DFT results

compound, symmetry, theory, result
RhW₅Ta₆, Immm, DFT-r2SCAN, Vzz at the Rh nucleus 1.49 ×10²¹ V/m²; electric field gradient asymmetry η at the rhodium nucleus 0.15
Au₆Cu₂Ge, C2/m, DFT-r2SCAN, Vzz at the Cu nucleus 1.40 ×10²¹ V/m²; electric field gradient asymmetry η at the copper nucleus 0.15; Cu quadrupolar coupling constant CQ (absolute value) 7.43 MHz; position of the highest-frequency peak in the copper NQR spectrum 3.73 MHz; Vzz at the Ge nucleus 2.93 ×10²¹ V/m²; electric field gradient asymmetry η at the germanium nucleus 0.75